Computed values

| Formula | Symmetry | System | Method | Remark | Result | experimental value |
|---|---|---|---|---|---|---|
| 3R-CuInO2 | - | Al_In, substituted fraction x = 1/7 | r2SCAN | - | unit-cell edge length a 3.241 Å; unit-cell edge length c 17.26 Å; ⟨dNN⟩ (dopant site, 6-fold coordination) 1.948 Å; volume change per atom -4.300 % | - |
| ordered Hf0.5Ti0.5MoN | Imma | - | LDA | doubtful: it includes the strain energy of another functional's geometry | ΔHf -1.38 eV/atom | - |
| Zr6C2O | Pnnm | - | SevenNet-l3i5 (machine-learned potential) | - | G_VRH 51.09 GPa; isotropic Young's modulus in the Voigt–Reuss–Hill (VRH) scheme 136.1 GPa; isotropic Poisson ratio (VRH) 0.332; vL (polycrystal) 5.596 km s⁻¹; aggregate shear-wave velocity VS 2.809 km s⁻¹; elastic Debye temperature θD 366.7 K | - |
| RuRhNi2(100) surface | I-4m2 | 3.6 Å thin film | r2SCAN+rVV10 | - | calculated band gap 0.00 eV | - |
| Zr2V2CuAg3Ga8 | Fmm2 | - | PBEsol | - | net spin moment 0.06 μ_B/atom | - |
| Mn2Ge | - | film, in (10-10) orientation,, approx. thickness 14 Å, Fe instead of the outermost Mn | BLYP | - | density of states N(E) averaged over approximately EF ± 0.2 eV 1.015 states/eV per atom; DOS spin polarization near EF -21.74 %; highest spin moment of any atom 2.496 μB | - |
| MgTa3Fe8 | P3m1 | neutral Mg-on-Ta antisite (next to 12 Fe, 1 Mg and 3 Ta), 36-atom cell | TASK | - | density of states N(E) averaged over approximately EF ± 0.4 eV 0.531 states/eV per atom; DOS spin polarization near EF -2.25 %; cell spin magnetic moment 45.87 μB; highest spin moment of any atom 2.410 μB | - |
| Ti2IrSi2 | P4/mbm | - | r2SCAN | - | density of states N(E) averaged over approximately EF ± 0.4 eV 0.466 states/eV per atom | - |
| Y6CoSn2 | P31m | Al substituting for Sn, 1 in 6 | HSE12s | - | density of states N(E) averaged over approximately EF ± 0.4 eV 0.885 states/eV per atom | - |
| IrPd2Te6 | P-31m | - | MACE-MPA-0 (machine-learned potential) | - | bulk elastic modulus 45 GPa | - |
| ScHfSn | - | film, in (100) orientation,, thickness ≈ 8 Å, indexed as {110} in the underlying tetragonal cell, Ti substituted for the outermost Sc | PBEsol | - | electron work function 3.97 eV | - |
| Ag4CuPd5 | Amm2 | - | SevenNet-0 (machine-learned potential) | - | mean atomic volume 16.0 Å³/atom | - |
| Cs2YbCl4 | I4/mmm | - | PBEsol | - | mean atomic volume 33.7 Å³/atom | - |
| Y5RuCu4 | P4/mmm | - | rev-vdW-DF2 | doubtful: it includes the strain energy of another functional's geometry | ΔHf -0.32 eV/atom | - |
| Ta7Fe6 | R-3m | (10-11) surface, 12.5 Å film | r2SCAN | - | net spin moment 0.97 μ_B/atom | - |
| L12 MnNi3 | - | - | r2SCAN | - | net spin moment 1.39 μ_B/atom | saturation moment per atom = 1.1 μB (Cu3Au(L1_2) type, ordered, extrapolated to 0 K, highest reported value) |